compound, case, theory, remark, result
AlH3(N(CH3)3) adsorbed on Al-terminated θ-CuAl2(001) precovered with 1.1 hfac per nm², "1.83 nm² cell, hfac: hexafluoroacetylacetonate", rev-vdW-DF2, -, net Bader charge on the adsorbate -0.55 e; work function change on adsorption -0.74 eV; highest harmonic wavenumber of the adsorbate 3054 cm-1
aqueous-phase H2O2 oxidation of the SiH2(SiH3)-SiH3 cluster model of Si at its Si-Si bond, "with 6 extra water molecules treated explicitly, 1 mol L⁻¹ etchant, oxidation via a multistep mechanism", r²SCAN-D4/SMD//B3LYP-D4, this method missed its lab check; the change with temperature is unreliable, "log10 of the Eyring rate per bond in s⁻¹ (80 °C, 1 mol/L of etchant) -0.3"
beta-Ga2O3, "cadmium-on-gallium substitution, lowest-energy configuration for each charge state", HSE, the supercell may bias an open shell's anisotropy; not checked against measurements, lowest principal value of the elastic dipole (positive if it expands the crystal) (charge 0) 9.1 eV; middle principal value of the elastic dipole (positive if it expands the crystal) (charge 0) 11.3 eV; highest principal value of the elastic dipole (positive if it expands the crystal) (charge 0) 13.2 eV
a-InZnO (In:Zn = 1:1), "In atom (bonded to 5 O at 2.06 to 2.33 Å), sample 7, generated by quenching, no defect introduced", r²SCAN, "such values missed their lab check, which had only other elements; a learned potential made the glass; the sign means little, as η is near 1", quadrupole coupling C_Q of ¹¹⁵In -165 MHz; field-gradient asymmetry η 0.92
bulk GaSb (F-43m) in which Si substitutes for 6.25% of the Ga (N_Si = 1.1×10²¹ cm⁻³), "ordered array of charge-neutral dopants, undoped lattice constants from r2SCAN+rVV10", r²SCAN, "rough, as the carriers share unlike valleys", mean linear lattice strain if the cell were freed 0.184 %; linear lattice strain per dopant density 1.68 Å³
tungsten-containing Σ = 3 (111)[1-10] symmetrical tilt (coherent twin) boundary in face-centred cubic Rh, "substitutional solute on the Rh site, 3.2 atoms nm⁻²", r²SCAN + Landauer transport, this method missed its lab check on pure metals' clean boundaries; may not be converged, specific resistance added to the clean boundary's 0.146 fΩ m²; specific resistance 0.220 fΩ m²; mean electron reflection probability 32.7 %; Landauer conductance per area 1.488 ×10¹⁵ S/m²
a-GaZnO (Ga:Zn = 1:1), "Zn atom (bonded to 4 O; 3.53 Å from the defect) (the higher in coupling of 2 such) at an O vacancy holding one H (charge -1; as H on metal; the missing O was bonded to 2 Ga and 1 Zn; nearest metals Ga at 1.7 Å, Ga at 2.0 Å, Zn at 2.2 Å, Ga at 3.6 Å and Ga at 3.6 Å)", r²SCAN, "such values missed their lab check; a learned potential made the glass; metals trap two of the electrons; the sign means little, as η is near 1", quadrupole coupling C_Q of ⁶⁷Zn 17.5 MHz; field-gradient asymmetry η 0.98
a bilayer of GaSe-type Ga2SSe (S-Ga-Ga-Se from the bottom) sliding from AbbA BaaB to AbbA CbbC stacking, "sites lettered from the bottom, anions in capitals", optB86b-vdW, not checked against measurements, lattice constant (fixed at the lone layer's) 3.684 Å; change in the electrostatic potential step (vacuum above minus below) 0.6 mV; switchable 2D polarization (half the magnitude of the change in the vertical dipole per area) 0.003 pC/m